According to r²SCAN, YCoGe2 (Cmcm) has an elastic Debye temperature of 315.0 K. At the GGA-PBEsol level, Fe3PtNi2 (Cmmm) (+3.6% shear strain between [001] and [100]) shows a mean distance to the nearest neighbour of 2.481 Å, a shortest distance from Fe to its first shell of neighbours of 2.456 Å and a longest distance from Fe to its first shell of neighbours of 2.605 Å. At the LDA level, orthorhombic lead gallium tantalum oxide Pb4GaTaO8 (Cmmm) shows a calculated smallest direct gap of 1.706 eV. At the SevenNet-l3i5 (machine-learned potential) level, hexagonal Gd-Cd-Ga compound GdCdGa (P63/mmc) (remark: without LO-TO splitting) shows a top optical phonon of 175 cm⁻¹. At the HSE level, tetragonal Ta-Pt compound Ta2Pt (I4/mmm) shows a density of states within about 0.2 eV of the Fermi level of 0.745 states/eV per atom and a mean Fermi velocity of 5.223 10⁵ m/s. According to WC, TiMnPtAl (F-43m) (remark: doubtful: it includes the strain energy of another functional's geometry) has an energy of formation of -0.7 eV per atom. At the GGA-PBEsol level, orthorhombic lead aluminum hafnium oxide PbAl2HfO6 (Amm2) (remark: without LO-TO splitting) shows a top optical phonon of 802 cm⁻¹. At the r²SCAN level, Co7PtNi2 (P3m1) shows a volume of 11 Å³ per atom.